Simulation summary

At the ωB97M-V/SMD//B3LYP-D4 with no outer waters level, [VO(C<sub>2</sub>H<sub>6</sub>O<sub>7</sub>P<sub>2</sub>)(H<sub>2</sub>O)<sub>3</sub>](aq) (distorted octahedral, doublet, ligand bound by 2 phosphoryl O, protonated at alcohol O and phosphoryl O ×2; ligand, in any protonation state: 1-hydroxyethane-1,1-diphosphonate) shows a partial charge on V from IAO population analysis of 1.41 e, an IAO charge on the 1-hydroxyethane-1,1-bisphosphonate ligand of -1.33 e, an average IAO charge per water ligand of 0.14 e, a net charge on the oxo O atom from IAO population analysis of -0.51 e, an IAO partial charge of the most positively charged hydrogen atom of 0.444 e and an atomic spin population of vanadium of 1.11.